Calculated properties

| Compound | Case | Method | Remark | Band shift ΔE in cation layer 1 (defective minus pristine, Fermi levels aligned) [eV] | Band shift ΔE in cation layer 2 (defective minus pristine, Fermi levels aligned) [eV] | Band shift ΔE in cation layer 3 (defective minus pristine, Fermi levels aligned) [eV] | Band shift ΔE in cation layer 4 (defective minus pristine, Fermi levels aligned) [eV] | Band shift ΔE in cation layer 5 (defective minus pristine, Fermi levels aligned) [eV] | Band shift ΔE in cation layer 6 (defective minus pristine, Fermi levels aligned) [eV] |
|---|---|---|---|---|---|---|---|---|---|
| (001)-oriented polar orthorhombic Hf₀.₅Zr₀.₅O₂ (space group Pca2_1) between short-circuited (110)-oriented tungsten electrodes | 8 cation planes thick, ordered alloy, bcc W strained to the oxide's in-plane lattice, abrupt single-domain model, P relative to fluorite (cubic), polarization up, one extra O atom between cation planes 5 and 6 from the bottom, 79 Å² per O, neutral, plane index counted from the interface the polarization points away from | r²SCAN+rVV10 | not checked against measurements | 0.08 | 0.20 | 0.29 | 0.35 | 0.42 | 0.36 |